Simulation summary

Q: What does r2SCAN+U give for Cs4Mo2O7(O2) [#8]?
A: The formation energy is -2.02 eV per atom.

Q: What does DFT (r2SCAN) give for Li2TlBO4 [#121]?
A: The formation energy is -1.89 eV per atom.

Q: What does DFT-PBE give for TaCoNi [#74]?
A: The formation energy is -0.24 eV per atom.

Q: What does DFT (r2SCAN) give for Mn5Co8Al3 [#166]?
A: The formation energy is -0.30 eV per atom.

Task: estimate the DFT (r2SCAN) result for Cs5AuSn4 [#9].
Answer: formation energy -0.36 eV per atom

Task: estimate the DFT (r2SCAN) result for InOsO4 [#109].
Answer: formation energy -1.38 eV per atom

Q: What does r2SCANh give for RbNbO3 [P4mm]?
A: The formation energy is -2.71 eV per atom.

Q: What does DFT-PBEsol give for molybdenum mononitride [#62]?
A: The formation energy is -0.60 eV per atom.
In the lab, MoN (phase not stated) shows a formation enthalpy of -17 kcal/mol.

Q: What does DFT-PBE give for VB2 [P63/mmc]?
A: The formation energy is -0.65 eV per atom.
In the lab, VB2 (P6/mmm) shows a formation enthalpy of -203.67 kJ/mol (298 K).

Task: estimate the DFT-PBE result for Li2ScGe [#225].
Answer: formation energy -0.32 eV per atom

Q: What does DFT-PBE give for Sr2FeO3Br [P4/nmm]?
A: The formation energy is -2.20 eV per atom.

Task: estimate the DFT (r2SCAN) result for ordered Cs0.5Li0.5PO3 [#121].
Answer: formation energy -2.40 eV per atom